{"formula": "KGdMo2O8", "sg": "P-1", "xc": "r²SCAN", "percentage lattice strain Δa/a at 1% volume dilatation": 0.27, "per cent change in b-axis length for a unit-cell volume change of 1 per cent": 0.27, "axial strain ε_c (%) at a volume strain of 1%": 0.44}
{"formula": "Sr2SnO4", "sg": "Cmce", "xc": "r²SCAN", "percentage lattice strain Δa/a at 1% volume dilatation": 0.39, "per cent change in b-axis length for a unit-cell volume change of 1 per cent": 0.26, "axial strain ε_c (%) at a volume strain of 1%": 0.35}
{"formula": "CaPt3P", "sg": "#129", "xc": "r²SCAN", "percentage lattice strain Δa/a at 1% volume dilatation": 0.40, "axial strain ε_c (%) at a volume strain of 1%": 0.20}
{"formula": "PtSn4", "sg": "#68", "xc": "r²SCAN", "percentage lattice strain Δa/a at 1% volume dilatation": 0.29, "per cent change in b-axis length for a unit-cell volume change of 1 per cent": 0.39, "axial strain ε_c (%) at a volume strain of 1%": 0.32}
{"formula": "nickel trifluoride (NiF3)", "sg": "#148", "xc": "r²SCAN+U", "percentage lattice strain Δa/a at 1% volume dilatation": 0.49, "axial strain ε_c (%) at a volume strain of 1%": 0.03}
{"formula": "FeCoAs", "sg": "P-62m", "xc": "r²SCAN", "remark": "In frozen waves, with the same functional and other k-points, the mode nearest to the one at 20 cm⁻¹ lies at 40, so that frequency is doubtful", "percentage lattice strain Δa/a at 1% volume dilatation": 0.33, "axial strain ε_c (%) at a volume strain of 1%": 0.34}
{"formula": "orthorhombic lanthanum rhodate", "xc": "r²SCAN", "percentage lattice strain Δa/a at 1% volume dilatation": 0.43, "per cent change in b-axis length for a unit-cell volume change of 1 per cent": 0.28, "axial strain ε_c (%) at a volume strain of 1%": 0.29}
{"formula": "α-NaFeO2-type SrHfN2", "sg": "#166", "xc": "r²SCAN", "percentage lattice strain Δa/a at 1% volume dilatation": 0.34, "axial strain ε_c (%) at a volume strain of 1%": 0.31}
{"formula": "W2CoB2", "sg": "#71", "xc": "r²SCAN", "percentage lattice strain Δa/a at 1% volume dilatation": 0.32, "per cent change in b-axis length for a unit-cell volume change of 1 per cent": 0.34, "axial strain ε_c (%) at a volume strain of 1%": 0.34}
{"formula": "Rb(HF)(H2PO4)", "sg": "Pna21", "xc": "r²SCAN", "percentage lattice strain Δa/a at 1% volume dilatation": 0.26, "per cent change in b-axis length for a unit-cell volume change of 1 per cent": 0.19, "axial strain ε_c (%) at a volume strain of 1%": 0.55}
{"formula": "HfTi5N5", "sg": "#12", "xc": "r²SCAN", "percentage lattice strain Δa/a at 1% volume dilatation": 0.36, "per cent change in b-axis length for a unit-cell volume change of 1 per cent": 0.28, "axial strain ε_c (%) at a volume strain of 1%": 0.36}
{"formula": "Zr8C5N3", "sg": "R-3m", "xc": "r²SCAN", "percentage lattice strain Δa/a at 1% volume dilatation": 0.33, "axial strain ε_c (%) at a volume strain of 1%": 0.33}
{"formula": "Ca2(CO3)F2", "sg": "#60", "xc": "r²SCAN", "percentage lattice strain Δa/a at 1% volume dilatation": 0.27, "per cent change in b-axis length for a unit-cell volume change of 1 per cent": 0.01, "axial strain ε_c (%) at a volume strain of 1%": 0.73}
{"formula": "BaGa2B2O7", "sg": "#63", "xc": "r²SCAN", "percentage lattice strain Δa/a at 1% volume dilatation": 0.35, "per cent change in b-axis length for a unit-cell volume change of 1 per cent": 0.15, "axial strain ε_c (%) at a volume strain of 1%": 0.50}
{"formula": "TiSi2-type RuAl2", "xc": "r²SCAN", "percentage lattice strain Δa/a at 1% volume dilatation": 0.33, "per cent change in b-axis length for a unit-cell volume change of 1 per cent": 0.39, "axial strain ε_c (%) at a volume strain of 1%": 0.28}
{"formula": "orthorhombic vanadium(III) phosphate", "sg": "#63", "xc": "r²SCAN+U", "percentage lattice strain Δa/a at 1% volume dilatation": 0.05, "per cent change in b-axis length for a unit-cell volume change of 1 per cent": 0.42, "axial strain ε_c (%) at a volume strain of 1%": 0.52}